First-principles data

amorphous In-Ga-Zn oxide (In:Ga:Zn = 2:1:1), O atom (bonded to 1 In and 2 Ga; 3.08 Å from the defect) at an O vacancy (charge 0; the missing O was bonded to 1 In, 1 Ga and 2 Zn; nearest metals In at 1.5 Å, Ga at 1.8 Å, Zn at 1.8 Å, Zn at 2.8 Å and Ga at 3.7 Å); LAK on r2SCAN geometries (remark: such values missed their lab check; a learned potential made the glass); oxygen-17 quadrupolar coupling C_Q: 5.26 MHz
amorphous In-Ga-Zn-O (In:Ga:Zn = 3:1:2), O atom (bonded to 2 In and 1 Ga; 3.57 Å from the defect) at an O vacancy holding one H (charge +1; as H on metal; the missing O was bonded to 4 In; nearest metals In at 2.0 Å, In at 2.3 Å, In at 2.4 Å, In at 2.4 Å and In at 3.4 Å); r2SCAN meta-GGA (remark: such values missed their lab check; a learned potential made the glass; the structure isn't a minimum in HSE06; includes a lasting rearrangement of the glass); oxygen-17 quadrupolar coupling C_Q: 4.96 MHz; η (EFG): 0.62
amorphous ternary oxide containing indium and gallium in a mole ratio of 2 to 1, O atom (bonded to 3 In and 1 Ga; 3.69 Å from the defect) at an O vacancy holding two H (charge +2; as one H on metal and a hydroxyl; the missing O was bonded to 4 In; nearest metals In at 2.1 Å, In at 2.2 Å, In at 2.3 Å, In at 2.6 Å and In at 3.6 Å); LAK on r2SCAN geometries (remark: such values missed their lab check; a learned potential made the glass); oxygen-17 quadrupolar coupling C_Q: -1.49 MHz
amorphous In-Ga-Zn-O (In:Ga:Zn = 2:1:2), O atom (bonded to 1 In and 2 Zn; 3.00 Å from the defect) at interstitial H (charge -1; as a hydroxyl; nearest metals Zn at 2.4 Å, Zn at 2.4 Å, Zn at 2.6 Å, In at 2.9 Å and In at 3.0 Å); r2SCAN meta-GGA (remark: such values missed their lab check; a learned potential made the glass; it may ionize in a larger cell; metals trap two of the electrons, and in HSE06 such forms are almost never as stable as charge +1; includes a lasting rearrangement of the glass); oxygen-17 quadrupolar coupling C_Q: 4.89 MHz; η (EFG): 0.76